Q: What does BEEF-vdW on rev-vdW-DF2 geometries give for an ordered monolayer of the thiol C8H18S (R-SH → RS* + ½ H2, R = octyl) on bare Co(0001) (4.76 molecules per nm², 1 per cell) (remark: not checked against measurements; uncertain by about 0.2 μB)?
A: The change in the ferromagnetic slab's spin moment on coating is -0.5 μB per molecule.